DFT results

compound & symmetry & case & experiment & functional & result \\
\hline
Cd3SSeTe & Pmm2 & m/n superlattice, m = 2, n = 2 & - & DFT (PBEsol) & conduction-band effective mass 0.06 mₑ \\
SnO2 & - & sheet & - & r2SCAN+D3(BJ) & theoretical VBM–CBM gap 3.26 eV \\
GaTe & - & nanosheet, bilayer, one layer rotated by 180°, Te directly above Ga & - & PBE+D3 & interlayer binding energy of the bilayer 0.256 J/m^2 \\
SnPbSTe & R3m & - & - & DFT (PBEsol) & mean atomic volume 28.2 A^3/atom \\
Bi$_2$Te$_2$Se & - & nanosheet, 180°-twisted bilayer, Te-on-Te stacking & - & rSCAN & electron affinity χ 4.47 eV \\
Ag$_2$AlTa & Pccm & (2+2) SL & - & SCAN & DOS within ~0.4 eV of E$_F$ 0.475 states/eV per atom \\
VNbTa$_2$C$_2$ & P3m1 & (1+1) SL & - & revPBE & formation energy from the elements -0.58 eV per atom \\
ScAlO3 & Cm & - & ScAlO3 (perovskite, Pnma): density = 4.28 g/cm³ & DFT (PBEsol) & density 3.581 g cm⁻³; average nearest-neighbor distance 1.866 Å; lattice parameter along the a axis 12.51 Å; b lattice parameter 3.109 Å; c lattice constant 5.914 Å; cell angle beta (conventional cell) 104.8 ° \\
SnS2 & - & sheet & - & r2SCAN meta-GGA & electron affinity χ 5.16 eV \\
BAlSbAs & Pm & 3 + 3 superlattice & - & DFT-LDA & mean atomic volume 20.0 A^3/atom \\
Mn2Ni2SSeTe2 & P3m1 & m/n superlattice, m = 1, n = 1 & - & DFT-LDA & theoretical VBM–CBM gap 0.00 eV \\
Mg4SSeTe2 & P4mm & - & - & MACE-MPA-0 (machine-learned potential) & formation energy from the elements -1.03 eV per atom \\
Li3PSe4 & I-42m & - & - & mBJ & hole conductivity effective mass (directional harmonic mean) 1.280 mₑ \\
CaBrCl & P2$_1$2$_1$2 & (2+2) SL & - & DFT-LDA & mean atomic volume 28.2 A^3/atom \\
SnSSe & - & nanosheet, parallel-stacked bilayer, S on top of S & - & PBE+D3(BJ) & theoretical VBM–CBM gap 0.82 eV \\
WTaGeSi$_3$ & Cm & - & - & PET-MAD-S 1.6 (machine-learned potential) & θ$_D$ from the mean sound velocity 506.5 K \\